Calculated properties

Formula, Space group, Case, Method, Remark, PAW-sphere p spin population of the atom [electrons]
α-quartz silica, -, "hafnium substituting for silicon complexed with tin substituting for silicon, charge -1, spin 1/2, about C1 symmetry, nucleus: O with 1 Hf at 1.87 Å and 1 Sn at 1.99 Å, 1.99 Å from the atom with the most spin", HSE, "a lower, rearranged state exists", 0.008
HfZrO4 (HZO), Pc, "lanthanum substituting for zirconium complexed with strontium substituting for hafnium, polar orthorhombic phase, Hf and Zr in alternate (001) planes, charge 0, spin 1/2, about C1 symmetry, nucleus: O with 2 Zr at 2.06 to 2.13 Å and 1 Hf at 2.15 Å, 2.75 Å from the atom with the most spin", HSE, the defect's images may have set the spin's place, 0.021
alpha-gallium nitride, -, "niobium substituting for gallium, charge +1, spin 1/2, about C1 symmetry, nucleus: N with 3 Ga at 1.97 to 1.98 Å and 1 Nb at 2.05 Å, 2.05 Å from the atom with the most spin", HSE, -, 0.005
wurtzite aluminum nitride, P63mc, "scandium substituting for aluminum complexed with a hydrogen interstitial defect, charge 0, spin 1/2, about Cs symmetry, nucleus: N with 3 Al at 1.86 to 1.87 Å and 1 Sc at 2.05 Å, 2.44 Å from the atom with the most spin, mean of 2 alike", HSE, this charge is never the stable one, 0.027